Simulation summary

- low-cristobalite SiO2(101) (single-silanol coverage: 4.9 nm⁻²), band of the Si-O stretch of O bonded to Mg and Si (one mode per cell) at the reacting site after the step O-SiMe3* + MgCp2 → O-Mg(C5H5)* + Si(C5H5)Me3 (earlier: SiMe3(NMe2) binds at O-H and loses NMe2 as HNMe2), 1.6 nm² cell: r2SCAN+rVV10 (remark: not checked against measurements; the product may have lower forms) absolute IR intensity A per cell (E-field perpendicular to the surface) 220 km/mol